Computed values

PW91 predicts that PbAl$_{2}$ZrO$_{6}$ (P4/mmm) has a conduction-band effective mass of 0.71 m_0.